Computed values

Task: estimate the r2SCAN+rVV10 result for AgI (space group P63cm).
Answer: modulus of rigidity 4 GPa and Young's modulus of elasticity 12 GPa
Measurements on AgI (wurtzite, P63mc) find a shear modulus of 4.39 GPa (298 K, Hill average of measured single-crystal constants, ultrasonic pulse). Measurements on AgI (β, P63mc) find a Young's modulus of 12 GPa.

Task: estimate the r2SCAN result for B<sub>6</sub>Ti<sub>2</sub>V (space group R-3m).
Answer: modulus of rigidity 261 GPa and Young's modulus of elasticity 592 GPa

Q: What does r2SCAN give for PtRe (space group P4/mmm)?
A: The modulus of rigidity is 173 GPa and the Young's modulus of elasticity is 444 GPa.

Task: estimate the PBE result for GdMgPd (space group P-62m).
Answer: modulus of rigidity 20.4 GPa and Young's modulus of elasticity 55 GPa

Q: What does r2SCAN+rVV10 give for NaOH (caustic soda) (space group P2<sub>1</sub>/c)?
A: The modulus of rigidity is 21 GPa and the Young's modulus of elasticity is 53 GPa.

Task: estimate the r2SCAN+rVV10 result for B3 zinc(II) oxide.
Answer: modulus of rigidity 39 GPa and Young's modulus of elasticity 108 GPa
In experiments on ZnO (P63mc), the shear modulus is 46 GPa (polycrystal, 298 K). In experiments on ZnO (wurtzite, P63mc), the Young's modulus is 124 GPa.

Q: What does PBE give for GaNi<sub>3</sub> (space group Pm-3m)?
A: The modulus of rigidity is 78 GPa and the Young's modulus of elasticity is 205 GPa.

Task: estimate the r2SCAN result for CaYB8 (space group Cmmm).
Answer: modulus of rigidity 137 GPa and Young's modulus of elasticity 323 GPa